Compound, Symmetry, Case, Method, Remark, Surface energy [J/m²]
trigonal Ti2C, "P-3m1, #164", "(10-10) slab, 10.5 Å thick layer", vdW-DF3-opt2, doubtful: it includes the strain energy of another functional's geometry, 2.8
hexagonal Ba5Ca, "P-62m, #189", "(10-10) slab, 12.8 Å thick layer", r2SCAN+SOC, "doubtful: the cells may differ in a second way, such as a distortion that only some of them made, so their differences needn't come from the stated change", 0.4
monoclinic RuAsTe, "P21/c, #14", "(001) slab, 5.9 Å thick layer", PET-MAD-S 1.6 (machine-learned potential), -, 1.0
rhombohedral LaYSeS, "R3m, #160", "(11-20) slab, 16.1 Å thick layer", mBEEF, doubtful: it includes the strain energy of another functional's geometry, 0.9
monoclinic Ta5Mo3, "C2/m, #12", "(010) slab, 4.8 Å thick layer", PET-MAD-S 1.6 (machine-learned potential), -, 3.3
Hg5S2Te3, I-4m2, "(100) surface, 4.4 Å film", PBEsol, "doubtful: the cells may differ in a second way, such as a distortion that only some of them made, so their differences needn't come from the stated change", 0.1
rhombohedral BeZn4S3Te2, "R3m, #160", "(11-20) slab, 5.9 Å thick layer", PET-OMat-S (machine-learned potential), -, 0.2
Cu3Si, P63/mmc, "(0001) surface, 4.1 Å film", BEEF-vdW, doubtful: it includes the strain energy of another functional's geometry, 1.0
tetragonal Au3AgIn5, "I-4m2, #119", "(100) slab, 6.9 Å thick layer", r²SCAN, -, 0.7
monoclinic CuGe2As3, "Cc, #9", "(010) slab, 11.9 Å thick layer", PBEsol, -, 0.7
tetragonal Y4RuPt3, "P4/mmm, #123", "(110) slab, 4.8 Å thick layer", PBEsol, -, 1.2
monoclinic AgTeSe4, "P2/c, #13", "(110) slab, 4.0 Å thick layer", r²SCAN, doubtful: it includes the strain energy of another functional's geometry, 0.1
tetragonal GaAl2N3, "I-4m2, #119", "(100) slab, 9.4 Å thick layer", HISS, doubtful: it includes the strain energy of another functional's geometry, 2.4
tetragonal Ta4FeZn, "P4/mcc, #124", "(101) slab, 5.8 Å thick layer", PET-OMat-S (machine-learned potential), -, 2.4
monoclinic Cs2Tl3Cl5, "C2/m, #12", "(010) slab, 4.6 Å thick layer", optB88-vdW, doubtful: it includes the strain energy of another functional's geometry, 0.2
Pt6Ge3Si, Amm2, "(010) surface, 3.5 Å film", BEEF-vdW, doubtful: it includes the strain energy of another functional's geometry, 0.8
rhombohedral MgLa2MnO6, "R-3, #148", "(11-20) slab, 11.0 Å thick layer", SevenNet-l3i5 (machine-learned potential), -, 1.0
La6CSb2, Fm-3m, "(111) surface, 5.8 Å film", HSE06, doubtful: it includes the strain energy of another functional's geometry, 0.6
tetragonal Rb2PdH2, "I4/mmm, #139", "(110) slab, 9.0 Å thick layer", PET-OMat-S (machine-learned potential), -, 0.1
MgNb2Ir3, P4/mmm, "(101) surface, 11.3 Å film", rVV10, doubtful: it includes the strain energy of another functional's geometry, 2.5
tetragonal Mg4Sc3Ag, "P4/mmm, #123", "(110) slab, 9.8 Å thick layer", HSE06, doubtful: it includes the strain energy of another functional's geometry, 1.1
RuIn3, Pnma, "(100) surface, 10.9 Å film", vdW-DF2, doubtful: it includes the strain energy of another functional's geometry, 0.6
monoclinic CdZnSSe, "Pm, #6", "(010) slab, 18.1 Å thick layer", r²SCAN, -, 0.3
NiAgCu3, R3m, "(11-20) surface, 3.9 Å film", PET-OMat-S (machine-learned potential), -, 1.5
Zr2ZnIn, P4/mmm, "(110) surface, 4.3 Å film", PBEsol, -, 1.6
orthorhombic WCrO4, "Cmmm, #65", "(010) slab, 6.7 Å thick layer", SevenNet-l3i5 (machine-learned potential), not the ground state, 0.7
tetragonal CeNi2Si2, "I4/mmm, #139", "(100) slab, 4.0 Å thick layer", r²SCAN, doubtful: it includes the strain energy of another functional's geometry, 1.8
hexagonal Li2ZnSi, "P63/mmc, #194", "(0001) slab, 4.1 Å thick layer", r²SCAN, -, 0.4
orthorhombic NbW3Mo, "Fmm2, #42", "(010) slab, 9.0 Å thick layer", OFR2, doubtful: it includes the strain energy of another functional's geometry, 3.2
rhombohedral NaGdSe2, "R-3m, #166", "(11-20) slab, 6.2 Å thick layer", PBEsol, -, 0.8
tetragonal Pt8Ni, "I4/mmm, #139", "(100) slab, 12.3 Å thick layer", r²SCAN, doubtful, 2.2
hexagonal Ru4Pt, "P63/mmc, #194", "(10-10) slab, 9.4 Å thick layer", HSE06, doubtful: it includes the strain energy of another functional's geometry, 2.9